Within r2SCAN+rVV10 shifted to the HSE06 gap, C12H12EuNaO12 in C2221 is found to have a refractive index for 589 nm light polarised parallel to the a-axis of 1.69, a refractive index at 589 nm for light polarized along b of 1.79 and a real part of the refractive index for E ∥ c at 589 nm of 1.58. K2PdBr5 (potassium palladium bromide) in I4mm was studied in r2SCAN+rVV10, where its ab-plane hole mass equals 1.2 m_0 and its hole effective mass along the c axis equals 1.6 m_0. Within r2SCAN+rVV10 shifted to the HSE06 gap, TlSrSmBr6 (thallium strontium samarium bromide) in P-31c is found to have a real part of the refractive index at 589 nm with the electric field perpendicular to c of 1.91 and a real part of the refractive index for E ∥ c at 589 nm of 1.88. Within r2SCAN+rVV10, Ca2AgSb (calcium silver antimonide) in P4/mmm is found to have a ħω_p (intraband, unscreened) of 2.94 eV, a minimum Drude plasma frequency over polarization directions of 2.64 eV, a lowest-energy plasmon of 12.10 eV, a plasmonic FOM (−Re ε/Im ε) at 633 nm of 0.14, a solar absorptance αs (opaque) of 51 % and a luminous transmittance of a 10 nm thick film of 40 %. Within r2SCAN+U, ClCr3O12Sr5 in P63 is found to have an unsigned quadrupole coupling constant (QCC) of Cl of 5.44 MHz and a highest ν_NQR(Cl) of 2.72 MHz. CeRhSi (cerium rhodium silicide) in Pnma was studied in HSE06 hybrid DFT, where its largest magnitude of the magnetisation integrated over one Ce-centred atomic sphere equals 0.95 Bohr magnetons. Within r2SCAN+rVV10, LiTlUTe3 in Cmcm is found to have an electric field gradient (EFG) Vzz at lithium nuclei of -0.039 ×10²¹ V/m², an EFG asymmetry (Li) of 0.51, an unsigned quadrupole coupling constant (QCC) of Li of 0.037 MHz, a highest ν_NQR(Li) of 0.020 MHz, an electric field gradient (EFG) Vzz at thallium nuclei of 5.83 ×10²¹ V/m² and an EFG asymmetry (Tl) of 0.35. Within r2SCAN+rVV10, Rb3K2BaBr6 (rubidium potassium barium bromide) in C2/m is found to have a density of electronic states at εF of 0.30 per eV per atom.